Simulation summary

As measured, Hf (P63/mmc) has a density of 13.4 g/cm³ (298 K) and a = 3.206, c = 5.087 Å (hexagonal). PBEsol predicts that hcp hafnium (space group P6<sub>3</sub>/mmc, no. 194) has a crystal density of 13.77 g/cm³, an average nearest-neighbor distance ⟨d<sub>NN</sub>⟩ of 3.089 Å, a lattice parameter a of 3.157 Å, a cell parameter along the c axis of 4.987 Å and a ⟨d⟩ from the Hf site to its 12 NNs of 3.123 Å.